First-principles data

AgTe2 (Pa-3) was studied in r2SCAN+rVV10, where its free path beyond which half of the heat is carried at 300 K by the Boltzmann equation in r2SCAN equals 11.5 nm and its share of the heat-carrying phonons' scattering that is by four-phonon collisions at 300 K by the Boltzmann equation in r2SCAN equals 10.5 %.